a single Ru adatom on Cu(100) with Au in a quarter of its top layer by transition-state theory on RPBE with r2SCAN+rVV10's prefactor (remark: not checked against measurements; the adatom is metastable, as it's lower once it enters or rearranges the surface; the added element's arrangement is assumed; the prefactor is assumed, and may be tenfold off) -> single-path rate of place exchange between adatom and surface atom at 25 °C 8.3e+06 s⁻¹, single-path rate of place exchange between adatom and surface atom at 100 °C 1.2e+08 s⁻¹, single-path rate of place exchange between adatom and surface atom at 250 °C 2.4e+09 s⁻¹, single-path rate of place exchange between adatom and surface atom at 400 °C 1.3e+10 s⁻¹